DFT results

ErAuIn (P-62m) | r²SCAN | electric field gradient Vzz at In -6.66 ×10²¹ V/m² | (Vxx − Vyy)/Vzz at the In site 0.54 | absolute value of the nuclear quadrupole coupling constant of indium 124 MHz | max. NQR freq. (In) 20.2 MHz
Ba2AgInO4 (P4/mmm) | HSE06 | theoretical bandgap 2.5 eV
CaLaRh2Al4 (Amm2) | r²SCAN | elastic stiffness C44 31.2 GPa | elastic stiffness C55 40.5 GPa | elastic stiffness C66 71.1 GPa
Ca5Au2N4 (P4/ncc) | r²SCAN | average electron effective mass 0.98 m₀
La6Ge2VS14 (P3) | r²SCAN | number of electrons in occupied 3d states per V atom 3.7 | centroid of the occupied V 3d PDOS (E_VBM = 0) -0.99 eV | number of electrons in occupied 3p states per S atom 4.6 | centroid of the occupied S 3p PDOS (E_VBM = 0) -3.07 eV
Ac(CN2)I (P21/m) | r2SCAN with spin–orbit coupling | SOC-induced valence-band spin splitting 0.00 meV | valence-band spin-splitting strength αv 0.00 eV Å | spin splitting of the conduction band 0.00 meV | spin-splitting strength α in the conduction band 0.00 eV Å
Li2PbPaCl8 (P-1) | r2SCAN+rVV10 | E(VB) − E(VB−1) in the spin channel of the valence-band maximum 2.20 eV | energy separation between the spin-up and spin-down valence-band maxima 2.20 eV
WMoTe2Se2 (P-6m2) | r2SCAN+rVV10 | average atomic basin volume of tungsten from Bader analysis 14.9 Å^3 | average atomic basin volume of molybdenum from Bader analysis 15.5 Å^3 | average atomic basin volume of tellurium from Bader analysis 28.8 Å^3 | average atomic basin volume of selenium from Bader analysis 25.1 Å^3